At the r2SCAN level, trigonal In$_{3}$Ga$_{3}$P$_{5}$As (space group P3m1) (uniaxial strain ∥ [1$\bar{1}$00]: +2%, transverse dimensions constant) shows an average nearest-neighbor distance ⟨d$_{NN}$⟩ of 2.435 angstrom, a shortest center-to-vertex distance in the P coordination polyhedron of 2.359 angstrom and a first-shell P bond distance (max.) of 2.564 angstrom.
According to r2SCAN, tetragonal Zr$_{8}$Cu$_{2}$FeNi (space group P422) (under +5.4% shear between [001] and [110]) has an average nearest-neighbor distance ⟨d$_{NN}$⟩ of 2.689 angstrom, a shortest center-to-vertex distance in the Zr coordination polyhedron of 2.679 angstrom and a first-shell Zr bond distance (max.) of 3.507 angstrom.
At the r2SCAN level, orthorhombic NbMoCu$_{3}$Al$_{3}$ (space group Pmm2) (uniaxial strain ∥ [001]: +2.4%, transverse dimensions constant) shows an average nearest-neighbor distance ⟨d$_{NN}$⟩ of 2.631 angstrom, a shortest center-to-vertex distance in the Al coordination polyhedron of 2.538 angstrom and a first-shell Al bond distance (max.) of 3.094 angstrom.
At the HSE06+D3 level, bcc SF$_{6}$ (space group Im$\bar{3}$m) (under 8 GPa) shows an average nearest-neighbor distance ⟨d$_{NN}$⟩ of 1.549 angstrom, a shortest center-to-vertex distance in the F coordination polyhedron of 1.549 angstrom and a first-shell F bond distance (max.) of 1.549 angstrom.